Computed values

According to DFT (PBEsol), a CuInP2S6-type monolayer of CuInP2Se6 (at -4% biaxial strain, relaxed from a polar start, dipole pointing down) (remark: not checked against measurements; it has no polar well) has a lattice constant of 6.112 Å, a thickness between its outer atomic planes of 3.48 Å, an electrostatic potential step (vacuum above minus below) of -0.001 V and a mean in-plane 2D stress (positive if tensile) of -3.12 N/m.